Calculated properties

## NbN [Fm-3m]
SevenNet-0 (machine-learned potential) results
formation energy per atom: -0.91 eV per atom
measured: NbN (ε, hexagonal, P63/mmc): formation enthalpy -234 kJ/mol